Calculated properties

## monoclinic LaPtGe₃ (lanthanum platinum germanide) (space group P2/m, monoclinic), (100) surface plane, 8.5 Å film
HSE results
vacuum work function: 4.21 eV

## monoclinic Sr₂Ag intermetallic (space group C2/m, monoclinic), (001) surface plane, 7.5 Å film
GGA-PBEsol results
vacuum work function: 2.58 eV

## monoclinic Zr₂S₃ (zirconium sulfide) (space group C2/m, monoclinic), (010) surface plane, 5.4 Å film
BEEF-vdW results
vacuum work function: 4.70 eV

## monoclinic Ti₄Mo₃ intermetallic (space group Cm, monoclinic), (010) surface plane, 7.9 Å film
r²SCAN results
vacuum work function: 3.49 eV

## tetragonal TiAu₂Cu intermetallic (space group P4/mmm, tetragonal), (110) surface plane, 4.2 Å film
HSE results
remark: doubtful
vacuum work function: 4.35 eV

## orthorhombic YNiGa intermetallic (space group Pnma, orthorhombic), (010) surface plane, 4.2 Å film
r²SCAN results
vacuum work function: 2.91 eV

## monoclinic PdAuBi₄ intermetallic (space group P2₁/c, monoclinic), (010) surface plane, 13.6 Å film
OFR2 results
vacuum work function: 4.04 eV

## tetragonal ordered Ag₂Te₀.₅Se₂.₅ (space group I4/m, tetragonal), (110) surface plane, 18.5 Å film
GGA-PBEsol results
vacuum work function: 4.82 eV

## tetragonal Au₄Cu₄Sn intermetallic (space group I4/m, tetragonal), (001) surface plane, 8.7 Å film
vdW-DF2 results
vacuum work function: 5.01 eV

## IrRhZn₄Si₂ (iridium rhodium zinc silicide), thin film exposing the (11-20) face, about 8 Å thick, with Pt for the outermost Ir
r²SCAN results
vacuum work function: 4.73 eV

## VFeSb (space group P63/mmc), (10-10) surface, 11.3 Å film
r²SCAN results
vacuum work function: 4.36 eV

## LaTaGe (space group P4/nmm), (100) surface, 8.1 Å film
r²SCAN results
vacuum work function: 3.22 eV

## rhombohedral RuRh₂Pd intermetallic (space group R-3m, rhombohedral), (11-20) surface plane, 4.0 Å film
HSE results
vacuum work function: 4.13 eV

## rhombohedral ScO (scandium oxide) (space group R-3m, rhombohedral), (10-10) surface plane, 9.5 Å film
GGA-PBEsol results
vacuum work function: 3.23 eV

## orthorhombic Mg₅In intermetallic (space group Amm2, orthorhombic), (100) surface plane, 9.7 Å film
HSE results
vacuum work function: 3.54 eV

## Cu2Al, (10-10) film, about 11 Å thick ({211} on the underlying cubic axes), with Pt for the outermost Al
GGA-PBEsol results
vacuum work function: 5.03 eV

## monoclinic Pb₂RuBiO₆ (lead ruthenium bismuth oxide) (space group P2₁/c, monoclinic), (001) surface plane, 16.6 Å film
GGA-PBEsol results
remark: not the ground state
vacuum work function: 4.20 eV

## WAgCu (space group I4mm), (110) surface, 13.5 Å film
r²SCAN results
vacuum work function: 4.42 eV

## monoclinic MoReS₄ (molybdenum rhenium sulfide) (space group Pc, monoclinic), atomically thin sheet, 1 layer
TM results
vacuum work function: 4.42 eV

## AgGaS2 (space group Pmn21), (010) surface, 15.8 Å film
GGA-PBEsol results
vacuum work function: 5.09 eV

## orthorhombic Ca₄AuAgN₂ (calcium gold silver nitride) (space group Amm2, orthorhombic), (010) surface plane, 5.3 Å film
r²SCAN results
vacuum work function: 3.02 eV

## monoclinic Zr₃W₃N₄ (zirconium tungsten nitride) (space group C2, monoclinic), (100) surface plane, 7.8 Å film
r²SCAN results
vacuum work function: 3.48 eV

## GeP, silicon substitutional on phosphorus (Si_P) in a sheet, 1 in 24
r²SCAN results
remark: doubtful: a missing or small moment may come from starting with too little spin, or none
vacuum work function: 5.52 eV

## RhCo₂Pt intermetallic, thin film exposing the (100) face, about 7 Å thick, with Ru for the outermost Co
GGA-PBEsol results
vacuum work function: 5.25 eV